DFT results

gaseous TaF4(SMe), name: tetrafluoro(methanethiolato)tantalum by ωB97X-D3(BJ) → maximum F-Ta-S angle 118 deg